Calculated properties

When monoclinic Cu3In2AlO6 in C2/m (+4.5% (010) biaxial strain) is calculated with PBE, the electron band mass is 0.47 mₑ.

When rhombohedral InGa5N6 in R3 (+1.6% (11-20) biaxial strain) is calculated with HSE06@PBE, the computed VBM–CBM gap is 2.07 eV.

We ran HSE06@PBE on tetragonal GeHf5N8 in I-4 (-2.25% (001) biaxial strain) and found that its computed Eg (direct) is 3.036 eV.

We ran PBEsol on orthorhombic Ca2TiSnO6 in Pmm2 and found that its mean atomic volume is 12.5 Å3/atom.

We ran HSE06 on orthorhombic PbAg2ZrTe4 in Cmm2 and found that its computed Eg (direct) is 1.743 eV.

We ran PET-MAD-S 1.6 (machine-learned potential) on SbB5N6 in P3m1 (remark: doubtful: it includes the strain energy of another functional's geometry) and found that its heat of formation is -0.58 eV/atom.

When monoclinic Co2SbAsS2 in P2_1 (-1.6% (001) biaxial strain) is calculated with PET-MAD-S 1.6 (machine-learned potential), the strain energy is 7.343 meV per atom and the average in-plane stress (tensile positive) is -4.895 GPa.

We ran revPBE on hexagonal Pt2Ge in P6_3/mmc and found that its heat of formation is -0.21 eV/atom.